Calculated properties

formula, functional, remark, TS Ni···Cl distance (bond cleavage) [angstrom], "Cl–Al distance in the transition state, forming bond [angstrom]", "ν_imag of the transition state (magnitude, slab frozen) [1/cm]", net charge on the adsorbate at the saddle point (Bader partitioning) [e], zero-point energy correction to the forward activation energy [eV]
NiCl2* + Al* -> AlCl* + NiCl* step on the Al-terminated NiAl(100) slab, rev-vdW-DF2, "the saddle is only one stage's, and another may be higher; DFT didn't follow the whole path", 2.32, 3.01, 46, -2.30, -0.02